First-principles data

Fr2ZnTe2 (C2/c), neutral Zn vacancy, 30-atom cell
functional: DFT (LDA)
net spin magnetisation per cell: 1.999 Bohr magnetons
largest on-site spin moment: 0.217 Bohr magnetons

Rb2Si2Se5 (#15), neutral Se-site vacancy (site 3 of 6), periodic cell with 36 atoms
functional: DFT-HSE06
calculated widest band gap in the vicinity of the Fermi level: 3.468 eV
calculated energy separation between the highest filled and lowest empty states: 3.468 eV

CoPt4Ni (P4/mmm)
functional: EAM (force field)
bulk modulus B_0: 244 GPa

Co3NiSiGe (#31)
functional: PBEsol+DMFT
largest long-lived d-shell local moment in the paramagnetic state: 0.349 Bohr magnetons
largest instantaneous d-electron local moment: 1.421 Bohr magnetons
QP mass enhancement: 1.605

HfZr12Zn3 (#123), neutral antisite Hf on the Zr sublattice (site 1 of 5), periodic cell with 32 atoms
functional: DFT-r2SCAN
avg. 1NN radial relaxation around the defect (+ outward, − inward): -0.011 angstrom
maximum host-atom displacement Δr_max: 0.024 angstrom

NbVCu2Ge4 (#99), neutral Cu-site vacancy, 32-atom supercell, elemental reference states
functional: TM
remark: doubtful: it includes the strain energy of another functional's geometry
defect formation enthalpy ΔH_f: 0.97 eV

LaZn4(110) (#63), film thickness 10.6 Å
functional: DFT-r2SCAN
work function: 3.60 eV

HfTi3VN5 (Cm)
functional: DFT-HSE06
remark: doubtful: a missing or small moment may come from starting with too little spin, or none
electronic density of states near the Fermi level (within about 0.4 eV): 0.267 states/eV per atom

SrAl2H2, (11-20) surface slab, ~14 Å thick
functional: DFT-r2SCAN
electronic density of states near the Fermi level (within about 0.2 eV): 0.255 states/eV per atom

Lu2MoO6(101) (#121), film thickness 7.7 Å
functional: HISS
calculated electronic band gap: 5.62 eV

kyanite (Al2SiO5) (#2), Ru-on-Al substitution (site 1 of 4), 1 out of 8
functional: DFT-PBEsol
substitution energy: 6.97 eV

1:2 ordered perovskite Ba3CaTa2O9, S-on-O substitution (next to 1 Ta), 11.1% S doping
functional: DFT-HSE06
calculated widest band gap in the vicinity of the Fermi level: 3.757 eV
calculated energy separation between the highest filled and lowest empty states: 3.757 eV

Ba3Sn8Bi (P3m1), Pb substituting for Sn (next to 6 Sn), 4.17% Pb
functional: DFT-PBEsol
electronic density of states near the Fermi level (within about 0.4 eV): 0.528 states/eV per atom

monoclinic LaTaO4 (#14), Cd-on-Ta substitution, 1 out of 4
functional: DFT-HSE06
remark: doubtful: the cell isn't fully relaxed
calculated widest band gap in the vicinity of the Fermi level: 2.600 eV
calculated energy separation between the highest filled and lowest empty states: 1.320 eV
net spin magnetisation per cell: 3 Bohr magnetons
largest on-site spin moment: 0.772 Bohr magnetons

RbLiSe(100) (#129), film thickness 20.5 Å
functional: DFT (LDA)
IP: 4.19 eV

Co3Pd (#194)
functional: MACE-MPA-0 (machine-learned potential)
lowest optical phonon frequency at Γ (imaginary shown as negative): 90.88 cm^-1